DFT results

When InCrFBrCl in Pmm2 (no spin) is calculated with PBEsol, the density of states within about 0.2 eV of the Fermi energy is 1.645 states/eV per atom and the energy relative to the FM-initialized state is 2004 meV per Cr atom.

When Sc₂AuAl in P4/mmm is calculated with PBEsol, the density of states within about 0.2 eV of the Fermi energy is 0.781 states/eV per atom, the Fermi-surface average of v_F is 2.964 10⁵ m/s, the C11 is 117.6 GPa, the C12 is 75.37 GPa, the C13 is 96.19 GPa and the C33 is 78.65 GPa.

When NiO in I4/m (on the lattice of SnO) is calculated with r2SCAN+rVV10, the density of states within about 0.2 eV of the Fermi energy is 0.654 states/eV per atom, the spin polarization near the Fermi level is -80.27 % and the highest spin magnetic moment among all atomic sites is 1.508 μ_B. In experiments on unstrained NiO (Fm-3m), the ordered moment is 1.77 μB (for Ni).

When CdScBi in P4/nmm is calculated with HSE06, the density of states within about 0.2 eV of the Fermi energy is 0.207 states/eV per atom.